Calculated properties

the aqueous cleavage of the Si-N bond of Si(NH2)F2-NHSiH3 (a cluster model of silicon nitride) by F⁻, 3 further explicit waters, etchant at 1 mol/L, associative path by ωB97M-V/SMD//B3LYP-D4 (remark: this method missed its lab check) → Gibbs energy of the seventh transition state relative to the separated reactants (Si-N breaks, 25 °C) 14.5 kJ/mol, free energy of the product complex with respect to the isolated reactants at 25 °C -53.0 kJ mol⁻¹